formula & symmetry & functional & result \\
\hline
Na$_{2}$ZnSiO$_{4}$ & Pna2$_{1}$ & r²SCAN & field gradient Vzz (Zn) -1.52 ×10²¹ V/m²; field gradient's asymmetry (Zn) 0.63; quadrupole coupling size (Zn) 4.47 MHz; highest NQR line (Zn) 1.26 MHz; field gradient Vzz (Si) -0.43 ×10²¹ V/m²; field gradient's asymmetry (Si) 0.59 \\
NiNb4Se8 & P63/mmc & r²SCAN & field gradient Vzz (Ni) -0.11 ×10²¹ V/m²; field gradient's asymmetry (Ni) 0.00; quadrupole coupling size (Ni) 0.425 MHz; highest NQR line (Ni) 0.212 MHz \\
Ni2AlSi3 & C2221 & r²SCAN & field gradient Vzz (Al) -0.72 ×10²¹ V/m²; field gradient's asymmetry (Al) 0.09; quadrupole coupling size (Al) 2.56 MHz; highest NQR line (Al) 0.767 MHz \\
ordered Hf$_{2.5}$Zr$_{0.5}$Zn$_{2}$ & P4/mmm & r²SCAN & field gradient Vzz (Zr) -1.32 ×10²¹ V/m²; field gradient's asymmetry (Zr) 0.00; quadrupole coupling size (Zr) 5.63 MHz; highest NQR line (Zr) 1.69 MHz \\
intermetallic ScAu$_{6}$Zn$_{6}$ & Immm & r²SCAN & field gradient Vzz (Sc) 0.93 ×10²¹ V/m²; field gradient's asymmetry (Sc) 0.85; quadrupole coupling size (Sc) 4.94 MHz; highest NQR line (Sc) 0.976 MHz \\
V2Ni5Rh2 & P-1 & r²SCAN & field gradient Vzz (V) 2.02 ×10²¹ V/m²; field gradient's asymmetry (V) 0.33; quadrupole coupling size (V) 2.54 MHz; highest NQR line (V) 0.539 MHz; field gradient Vzz (Rh) 3.35 ×10²¹ V/m²; field gradient's asymmetry (Rh) 0.89 \\
zirconium nickel aluminum carbide (Zr$_{3}$NiAl$_{2}$C) & Fd$\bar{3}$m & r²SCAN & field gradient Vzz (Zr) -11.1 ×10²¹ V/m²; field gradient's asymmetry (Zr) 0.28; quadrupole coupling size (Zr) 47.0 MHz; highest NQR line (Zr) 13.9 MHz; field gradient Vzz (Ni) -0.35 ×10²¹ V/m²; field gradient's asymmetry (Ni) 0.00 \\
ScHf3Pt4 & Pm & r²SCAN & field gradient Vzz (Sc) 2.21 ×10²¹ V/m²; field gradient's asymmetry (Sc) 0.90; quadrupole coupling size (Sc) 11.8 MHz; highest NQR line (Sc) 2.30 MHz \\
PbMgF4 & Cmc21 & r²SCAN & field gradient Vzz (Pb) 14.8 ×10²¹ V/m²; field gradient's asymmetry (Pb) 0.08; field gradient Vzz (Mg) 0.31 ×10²¹ V/m²; field gradient's asymmetry (Mg) 0.22; quadrupole coupling size (Mg) 1.51 MHz; highest NQR line (Mg) 0.449 MHz \\
Cs$_{10}$Po$_{4}$Se & I4/m & r²SCAN+rVV10 & field gradient Vzz (Po) 1.33 ×10²¹ V/m²; field gradient's asymmetry (Po) 0.88; field gradient Vzz (Se) 0.063 ×10²¹ V/m²; field gradient's asymmetry (Se) 0.00 \\
strontium thulium tantalum oxide (Sr$_{2}$TmTaO$_{6}$) & P2$_{1}$/c & r²SCAN & field gradient Vzz (Sr) -4.52 ×10²¹ V/m²; field gradient's asymmetry (Sr) 0.42; quadrupole coupling size (Sr) 33.3 MHz; highest NQR line (Sr) 5.48 MHz; field gradient Vzz (Ta) 2.98 ×10²¹ V/m²; field gradient's asymmetry (Ta) 0.68 \\
intermetallic PtCuAl$_{3}$ & P2$_{1}$/m & r²SCAN & field gradient Vzz (Cu) -1.14 ×10²¹ V/m²; field gradient's asymmetry (Cu) 0.42; quadrupole coupling size (Cu) 6.05 MHz; highest NQR line (Cu) 3.12 MHz \\